Simulation summary

compound & symmetry & system & theory & remark & result \\
\hline
quartz (silica) & P3₂21 & point defect Cᵢ, charge -1, spin 1/2, about C1 symmetry, nucleus: O with 2 Si at 1.60 to 1.63 Å, 2.83 Å from the atom with the most spin & DD-PBE0 on HSE06 geometries & - & isotropic hyperfine interaction with the oxygen-17 nucleus -10.8 MHz; ¹⁷O dipolar hyperfine coupling T (A∥ = a_iso + 2T) -1.89 MHz; ¹⁷O quadrupole coupling constant -5.11 MHz; Voronoi atomic spin population ρ 0.013 electrons \\
HZO & Pc & point defect Fe_Hf, polar orthorhombic phase, Hf and Zr in alternate (001) planes, charge -1, spin 5/2, about C1 symmetry, nucleus: O with 1 Hf at 2.02 Å, 1 Fe at 2.07 Å and 1 Zr at 2.12 Å, 2.07 Å from the atom with the most spin & DD-PBE0 on HSE06 geometries & - & isotropic hyperfine interaction with the oxygen-17 nucleus -11.1 MHz; ¹⁷O dipolar hyperfine coupling T (A∥ = a_iso + 2T) -2.78 MHz; ¹⁷O quadrupole coupling constant 1.93 MHz; Voronoi atomic spin population ρ 0.104 electrons \\
θ-Al2O3 & C2/m & vacancy of Al next to a vacancy of O, charge +2, spin 3/2, on the Al site with 4 O at a mean 1.77 Å and the O site with 3 Al at a mean 1.83 Å, about Cs symmetry, nucleus: O with 3 Al at 1.80 to 1.94 Å, 2.98 Å from the atom with the most spin, mean of 2 alike & r²SCAN on HSE06 geometries & the ground state is unsure; in a test radical the isotropic part was over 25% off the all-electron value & isotropic hyperfine interaction with the oxygen-17 nucleus -21.2 MHz; ¹⁷O dipolar hyperfine coupling T (A∥ = a_iso + 2T) -25.1 MHz \\
InGaZnO4 (indium gallium zinc oxide) & No. 10 & Tc atom occupying a Ga lattice site, Ga and Zn ordered in rows, charge +3, spin 1/2, about Cs symmetry, nucleus: O with 1 Tc at 1.78 Å and 2 Zn at 2.12 Å, 1.78 Å from the atom with the most spin & HSE06 hybrid DFT & - & isotropic hyperfine interaction with the oxygen-17 nucleus -11.3 MHz; ¹⁷O dipolar hyperfine coupling T (A∥ = a_iso + 2T) -24.8 MHz; ¹⁷O quadrupole coupling constant 5.97 MHz; asymmetry of the EFG tensor 0.58; Voronoi atomic spin population ρ 0.132 electrons; spin-up minus spin-down s occupation in the atom's PAW sphere 0.002 electrons \\
baddeleyite-type hafnium oxide & - & point defect Au_Hf, charge +2, spin 1/2, about C1 symmetry, nucleus: O with 4 Hf at 2.15 to 2.24 Å, 2.52 Å from the atom with the most spin & PBEsol on HSE06 geometries & - & isotropic hyperfine interaction with the oxygen-17 nucleus -4.41 MHz; ¹⁷O dipolar hyperfine coupling T (A∥ = a_iso + 2T) -6.20 MHz; ¹⁷O quadrupole coupling constant -0.49 MHz; Voronoi atomic spin population ρ 0.037 electrons \\
zircon-type hafnium silicate & - & point defect V_Hf, charge +2, spin 1, about C2 symmetry, nucleus: O with 1 Si at 1.60 Å and 2 Hf at 2.14 to 2.29 Å, 2.78 Å from the atom with the most spin, mean of 2 alike & r²SCAN on HSE06 geometries & the state is in doubt; in a test radical the isotropic part was over 25% off the all-electron value & isotropic hyperfine interaction with the oxygen-17 nucleus -1.59 MHz; ¹⁷O dipolar hyperfine coupling T (A∥ = a_iso + 2T) -3.10 MHz \\
hexagonal germanium dioxide & - & V_O-Hᵢ associate, charge 0, spin 1/2, about C1 symmetry, nucleus: O with 2 Ge at 1.72 to 1.81 Å, 1.81 Å from the atom with the most spin & HSE06 hybrid DFT & this charge is never the stable one & isotropic hyperfine interaction with the oxygen-17 nucleus -37.7 MHz; ¹⁷O dipolar hyperfine coupling T (A∥ = a_iso + 2T) -11.4 MHz; ¹⁷O quadrupole coupling constant -6.95 MHz; asymmetry of the EFG tensor 0.72; Voronoi atomic spin population ρ 0.065 electrons; spin-up minus spin-down s occupation in the atom's PAW sphere 0.005 electrons \\
β-gallium oxide & C2/m & N_O-N_O associate, charge -1, spin 1/2, on the O site with 3 Ga at a mean 1.87 Å and the O site with 3 Ga at a mean 1.87 Å, about C2h symmetry, nucleus: O with 4 Ga at 1.88 to 2.15 Å, 2.88 Å from the atom with the most spin, mean of 4 alike & HSE06 hybrid DFT & this charge is never the stable one & isotropic hyperfine interaction with the oxygen-17 nucleus 4.56 MHz; ¹⁷O dipolar hyperfine coupling T (A∥ = a_iso + 2T) -0.19 MHz; Voronoi atomic spin population ρ -0.003 electrons; atomic p spin population ρ_p (PAW sphere) -0.002 electrons \\
c-indium oxide & - & point defect Ca_In, charge +1, spin 1, on the In site with 6 O at a mean 2.18 Å, about Ci symmetry, nucleus: O with 4 In at 2.12 to 2.25 Å, 2.73 Å from the atom with the most spin, mean of 2 alike & HSE06 hybrid DFT & a lower, rearranged state exists & isotropic hyperfine interaction with the oxygen-17 nucleus -3.47 MHz; ¹⁷O dipolar hyperfine coupling T (A∥ = a_iso + 2T) -7.39 MHz; ¹⁷O quadrupole coupling constant -2.52 MHz; asymmetry of the EFG tensor 0.21; Voronoi atomic spin population ρ 0.083 electrons; spin-up minus spin-down s occupation in the atom's PAW sphere 0.002 electrons \\
tetragonal rutile tin dioxide & - & point defect N_O, charge 0, spin 1/2, about C2v symmetry, nucleus: O with 3 Sn at 2.05 to 2.08 Å, 3.21 Å from the atom with the most spin, mean of 2 alike & PBEsol on HSE06 geometries & - & isotropic hyperfine interaction with the oxygen-17 nucleus 2.08 MHz; ¹⁷O dipolar hyperfine coupling T (A∥ = a_iso + 2T) 0.23 MHz; ¹⁷O quadrupole coupling constant 6.34 MHz; Voronoi atomic spin population ρ -0.003 electrons \\
rock-salt magnesium oxide & - & point defect N_O, charge +1, spin 1, about D3d symmetry, nucleus: O with 6 Mg at 2.10 to 2.15 Å, 2.92 Å from the atom with the most spin, mean of 6 alike & HSE06 hybrid DFT & - & isotropic hyperfine interaction with the oxygen-17 nucleus -4.06 MHz; ¹⁷O dipolar hyperfine coupling T (A∥ = a_iso + 2T) -4.91 MHz; ¹⁷O quadrupole coupling constant -1.10 MHz; asymmetry of the EFG tensor 0.55; Voronoi atomic spin population ρ 0.053 electrons; spin-up minus spin-down s occupation in the atom's PAW sphere 0.001 electrons \\
wurtzite zinc oxide & - & point defect Co_Zn, charge +1, spin 2, about Cs symmetry, nucleus: O with 4 Zn at 1.96 to 2.00 Å, 3.2 Å from the atom with the most spin & HSE06 hybrid DFT & - & isotropic hyperfine interaction with the oxygen-17 nucleus 0.68 MHz; ¹⁷O dipolar hyperfine coupling T (A∥ = a_iso + 2T) -0.22 MHz; ¹⁷O quadrupole coupling constant 0.22 MHz; asymmetry of the EFG tensor 0.62; Voronoi atomic spin population ρ -0.001 electrons; atomic p spin population ρ_p (PAW sphere) -0.001 electrons \\
Si2N2O & Cmc21 & C on N's site next to a vacancy of O, charge 0, spin 1/2, about C1 symmetry, nucleus: O with 2 Si at 1.63 Å, 2.89 Å from the atom with the most spin & PBEsol on HSE06 geometries & - & isotropic hyperfine interaction with the oxygen-17 nucleus -4.94 MHz; ¹⁷O dipolar hyperfine coupling T (A∥ = a_iso + 2T) -3.01 MHz; ¹⁷O quadrupole coupling constant -5.15 MHz; Voronoi atomic spin population ρ 0.019 electrons \\
m-zirconia & - & point defect Fe_Zr, charge +1, spin 5/2, about C1 symmetry, nucleus: O with 1 Fe at 1.97 Å and 3 Zr at 2.21 to 2.36 Å, 1.97 Å from the atom with the most spin & PBEsol on HSE06 geometries & not a gapped ground state in this method & isotropic hyperfine interaction with the oxygen-17 nucleus -2.33 MHz; ¹⁷O dipolar hyperfine coupling T (A∥ = a_iso + 2T) 1.14 MHz; ¹⁷O quadrupole coupling constant -3.32 MHz; Voronoi atomic spin population ρ 0.050 electrons \\
4H-silicon carbide & - & Hᵢ-Oᵢ associate, 4H polytype, charge 0, spin 1/2, about C1 symmetry, nucleus: O with 1 C at 1.41 Å and 2 Si at 1.73 to 1.87 Å, part of the defect, 1.87 Å from the atom with the most spin & r²SCAN on HSE06 geometries & this charge is never the stable one; in a test radical the isotropic part was over 25% off the all-electron value & isotropic hyperfine interaction with the oxygen-17 nucleus -57.7 MHz; ¹⁷O dipolar hyperfine coupling T (A∥ = a_iso + 2T) -0.35 MHz \\